DFT results

Within r2SCAN+rVV10, RbBaVSe4 (P21/m) is found to have an occupation n_4p per Se atom of 4.8 and a normalized first moment of the occupied Se 4p projected density of states about the VBM of -1.90 eV.
Within r2SCAN meta-GGA, Sc<sub>2</sub>ZnGa<sub>5</sub> (Pbam, orthorhombic) is found to have a plasma frequency of 5.60 eV, a v<sub>F</sub>,rms of 8.31 ×10⁵ m/s, a bulk resistivity × electron mean free path of 14.0 ×10⁻¹⁶ Ω m², a minimum plasma frequency of 5.35 eV, a largest principal plasma frequency of 5.81 eV and a ρλ along the most favorable axis of 12.6 ×10⁻¹⁶ Ω m².
Within r2SCAN+U, Na<sub>2</sub>CaPuO<sub>4</sub> (P2/m, monoclinic) is found to have a net magnetization of 0.0 Bohr magnetons per atom.
Sc<sub>2</sub>Co<sub>2</sub>Zn<sub>15</sub> (R-3m, rhombohedral) was studied in r2SCAN meta-GGA, where its occupation n_3d per Sc atom equals 2.3, its occupied Sc 3d band center relative to the Fermi level equals -1.56 eV, its occupation n_3d per Co atom equals 8.0, its occupied Co 3d band center relative to the Fermi level equals -2.03 eV, its occupation n_3d per Zn atom equals 10 and its occupied Zn 3d band center relative to the Fermi level equals -7.79 eV.
Within HSE06 hybrid DFT, Li7FeN4 (P21/m) is found to have a calculated energy band gap of 0.0 eV.
LiBi<sub>3</sub>O<sub>4</sub>At<sub>2</sub> (Amm2, orthorhombic) was studied in r2SCAN meta-GGA, where its occupation n_6p per At atom equals 5.4 and its normalized first moment of the occupied At 6p projected density of states about the VBM equals -1.77 eV.
Within r2SCAN+rVV10, Cs<sub>3</sub>PaCl<sub>7</sub> (Cm, monoclinic) is found to have a J<sub>s</sub> of 0.028 T.
La<sub>4</sub>NiB<sub>14</sub> (P4/mnc, tetragonal) was studied in r2SCAN meta-GGA, where its real part ε<sub>1</sub> of the complex permittivity for 633 nm light equals 2.0 and its optical dielectric constant (imaginary part, 633 nm) equals 10.